Simulation summary

According to hybrid DFT (HSE06), Li2PtAl(110) surface in No. 216 (slab thickness = 12.7 Å) has a theoretical E_gap of 0.0 eV. At the DFT (r2SCAN) level, a neutral Si-on-W antisite in NbWSiC3 in P3m1 (24-atom cell) shows a mean outward NN displacement Δr around the defect of -0.224 Å and a maximum host-atom displacement Δr_max of 0.280 Å. According to hybrid DFT (HSE06), CaZrO3(0001) surface in No. 148 (slab thickness = 10.1 Å) has a theoretical E_gap of 4.5 eV. According to hybrid DFT (HSE06), Ca3Ga4Al2 in C2/m (remark: doubtful: it includes the strain energy of another functional's geometry) has a ΔHf of -0.4 eV per atom. At the PBEsol+DMFT level, CsCo2Se2 in I4/mmm shows a largest paramagnetic-state d-shell local moment at long times of 0.661 μB and a maximum instantaneous local moment of a d shell of 1.590 μB. At the TASK level, Ba2SrTi3O9 in No. 35 shows a theoretical largest energy gap near the Fermi level of 2.648 eV and a theoretical HOMO-LUMO gap of 2.648 eV. At the hybrid DFT (HSE06) level, ScRh6Ga5(010) surface in No. 65 (slab thickness = 12.8 Å) (remark: doubtful: it includes the strain energy of another functional's geometry) shows a specific surface energy of 1.6 J/m^2. At the DFT (r2SCAN) level, VNbO4 in I41/a shows a net magnetic moment μ of 0.3 μ_B/atom.